Computed values

When Tc on Si's site in alpha-quartz SiO2 (P3221) (charge +2, spin 1/2, about C2 symmetry, nucleus: O with 2 Si at 1.58 to 1.62 Å, 3.91 Å from the atom with the most spin, mean of 2 alike) is calculated with HSE, the principal ¹⁷O hyperfine value (smallest in size) is 0.00 MHz, the principal ¹⁷O hyperfine value (middle in size) is 0.14 MHz, the principal ¹⁷O hyperfine value (largest in size) is -1.53 MHz and the core-polarization part of the isotropic ¹⁷O hyperfine coupling is 0.23 MHz.